Simulation summary

Compound  Symmetry  Case  Functional  Remark  Result  lab value
Ca$_{5}$Al$_{2}$  #166  (01$\bar{1}$2)-oriented surface  r²SCAN  -  surface energy 0.61 J/m²  -
ZnMo$_{2}$O$_{4}$  #227  start: r²SCAN  DFT (r2SCAN)  -  band gap of the r2SCAN run from which G0W0 starts 1.36 eV  -
Al$_{2}$CO (aluminum monoxycarbide)  #166  -  r²SCAN  -  density 3.44 g/cm³; energy above competing phases 85 meV/atom; cohesive energy 5.83 eV/atom  Al2CO (wurtzite type, P63mc): density 3.09 g/cm³ (X-ray density, x-ray diffraction)
ZrFeSi  #62  no spin  r²SCAN  -  density 6.58 g/cm³; cohesive energy 5.63 eV/atom; states at Fermi level 0.325 per eV per atom  -
V$_{6}$Mo$_{5}$Ir  #71  -  r²SCAN  -  volume 14.2 Å³ per atom  -
Ti$_{3}$Pd$_{2}$  #123  -  r²SCAN  the magnetic order is undecided  net moment 0.10 μB per atom  -
PtVO$_{4}$  #109  -  r²SCAN  -  bulk modulus 262 GPa  -
Sr$_{2}$OTe  #129  -  r²SCAN  -  shear modulus 19 GPa; Young's modulus 51 GPa  -
NiCoS$_{4}$  #14  -  r²SCAN  -  mean voltage with Li down to 0.05 V 1.94 V; capacity for Li down to 0.05 V 872 mAh/g; change of volume with Li down to 0.05 V 132 %  -
AgMgGaSe$_{3}$  #9  -  r²SCAN  -  energy of formation -0.83 eV per atom  -
TiSe$_{5}$  #63  -  r²SCAN  -  volume 25.6 Å³ per atom  -
defect chalcopyrite magnesium gallium selenide  -  -  r²SCAN  -  net moment 0.00 μB per atom  -